First-principles data

* low-density non-crystalline InGaZnO4 (mass density 5.53 g/cm³), O atom (neighbours Ga at 1.84 Å (which has 4 O), Zn at 1.98 Å (4 O), In at 2.17 Å (5 O), Ga at 2.27 Å (5 O)), undefected host, quenched structure no. 1, broadening width 1 eV, energies corrected to reproduce the experimental peak in ZnO: r²SCAN with a full core hole (remark: not checked against measurements; a learned potential made the glass) maximum cross-section σ_max of the 1st of 3 O K-edge absorption peaks 1.19 Mb, absolute height of the 2nd of 3 peaks in the oxygen K-edge absorption spectrum 0.59 Mb, O K-edge XANES intensity at the top of peak 3 of 3 (as a cross section) 0.64 Mb